According to PBEsol, a neutral Al vacancy in TlAlF4 (space group I4/mcm) (24-atom cell, from the pure elements) has a ΔEf of 13.49 eV.
At the LDA level, a neutral Cd vacancy (site 1 of 3) in Cd5ZnO6 (space group P-3m1) (36-atom cell, from the pure elements) (remark: doubtful) shows a ΔEf of 4.11 eV.
At the LDA level, a neutral arsenic-on-phosphorus antisite defect (As_P) in ordered AlP0.25As0.75 (space group Pmm2) (supercell size: 32 atoms, reference: pure elements) (remark: doubtful: it includes the strain energy of another functional's geometry) shows a ΔEf of 0.22 eV.
According to PET-OMat-S (machine-learned potential), a neutral nitrogen-site vacancy (V_N) (next to 2 Mo and 4 Ti) in TiMoN2 (space group C2/m) (supercell size: 32 atoms, reference: pure elements) has a ΔEf of 2.77 eV.
At the PBE level, neutral interstitial barium (Ba_i) in BaTiO3 (barium titanate) (space group Pm) (supercell size: 30 atoms, reference: pure elements) (remark: doubtful) shows a ΔEf of 8.39 eV.
At the r2SCAN level, a neutral tin-on-silicon antisite defect (Sn_Si) (next to 4 Sn) in ordered Sn0.3Ge0.4Si0.3 (space group R3m) (supercell size: 30 atoms, reference: pure elements) (remark: doubtful: it includes the strain energy of another functional's geometry) shows a ΔEf of 0.18 eV.
At the r2SCAN level, a neutral boron-on-nickel antisite defect (B_Ni) in LaNiBN (space group P4/nmm) (supercell size: 32 atoms, reference: pure elements) (remark: doubtful: it includes the strain energy of another functional's geometry) shows a ΔEf of 1.36 eV.
At the PET-OMat-S (machine-learned potential) level, neutral interstitial barium (Ba_i) in BaFe2Al9 (space group P6/mmm) (supercell size: 24 atoms, reference: pure elements) shows a ΔEf of 5.04 eV.
According to PBEsol, a neutral aluminum-site vacancy (V_Al) (next to 1 As and 3 Sb) in ordered AlAs0.5Sb0.5 (space group P3m1) (supercell size: 36 atoms, reference: pure elements) (remark: doubtful) has a ΔEf of 1.93 eV.
According to SevenNet-l3i5 (machine-learned potential), a neutral sulfur-site vacancy (V_S) (site 4 of 4) in Be2Zn3S4Se (space group R3m) (supercell size: 40 atoms, reference: pure elements) has a ΔEf of 3.72 eV.
According to r2SCAN, a neutral bismuth-site vacancy (V_Bi) in Li3Bi (lithium bismuthide) (space group P63/mmc) (in the lithium-rich limit, using a cell of 24 atoms) (remark: doubtful: it includes the strain energy of another functional's geometry) has a ΔEf of 0.94 eV.
At the r2SCAN level, a neutral In vacancy in a sheet of BiInSe3 (35-atom cell, from the pure elements) (remark: doubtful: it includes the strain energy of another functional's geometry) shows a ΔEf of 4.61 eV.